DFT results

formula, symmetry, case, theory, remark, hole conductivity effective mass (directional harmonic mean) [m0]
monoclinic Cu2CdSiS3Se, "Cm, monoclinic", -, BLYP+U, doubtful, 0.493
tetragonal ordered AlSb0.5As0.5, "P-4m2, tetragonal", superlattice with 1/1 periodicity, DFT-LDA, -, 0.185